Crystal & System & Theory & Computed energy gap [eV] \\
\hline
Ni & thin (111)-oriented layer, thickness ≈ 14 Å, Pd substituted for the outermost Ni & LDA & 0.00 \\